DFT results

According to LAK on r2SCAN geometries, a Ga atom (bonded to 4 O at 1.84 to 1.89 Å) in amorphous InGaZnO4 (cooled at 270 K/ps) (defect-free, quenched sample 8) (remark: such values missed their lab check; a learned potential made the glass) has a quadrupole coupling C_Q of ⁷¹Ga of 17.4 MHz.
According to r2SCAN+rVV10, tetrakis(dimethylamido)hafnium adsorbed on a full inhibitor layer of tris(dimethylamino)(methyl)silane (bound by SiMe(NMe2)3 + H* → SiC5H15N2* + C2H7N; 1.4 per nm²), less one molecule per cell, on amorphous SiO2 with 4.1 OH per nm² (1.45 nm² cell) (remark: not checked against measurements; one patch of a glass that a learned potential made; the slab has a lower form) has a molecular adsorption energy (negative if bound) of -1.25 eV.
According to r2SCAN ΔSCF, the N–Si complex (N_{O}–Si_{Hf}) in baddeleyite-type HfO₂ (charge +3, on the O site with 3 Hf at 2.04 to 2.14 Å, atom: N with 2 O at 1.42 to 1.46 Å, 1 Si at 1.82 Å and 1 Hf at 2.55 Å, part of the defect) (remark: such values missed their lab check) has a core-level N 1s binding-energy shift (relative to N on O's site at charge -1) of 6.92 eV, an initial-state part of the N 1s shift (relative to N on O's site at charge -1) of 6.26 eV and a final-state (screening) part of the N 1s shift (relative to N on O's site at charge -1) of 0.66 eV.
At the r2SCAN+rVV10 level, the reaction SiCl4(g) → SiCl3* + Cl* (dissociative adsorption) at two top atoms that surface each other across a trough (bare Si and bare Si) on otherwise H-covered Si(110) (1.25 nm² cell) (remark: this method missed its lab check on barriers) shows an activation barrier (from the adsorbed state) of 0.66 eV, a transition-state energy (relative to the separated reactants) of 0.34 eV, a reverse barrier of 2.55 eV and an overall barrier (largest rise from any state to a later one) of 0.66 eV.